Calculated properties

Compound  Case  Method  Remark  Relative energy with respect to the wurtzite phase [meV per formula unit]
zinc blende Zn0.67Mg0.33O with Ga on 12.5% of the cation sites and compensating vacancies on 6.25% of the cation sites  stress-free, one quasi-random Zn23Mg16Ga6O48 cell  DFT (LDA)  not checked against measurements  39.0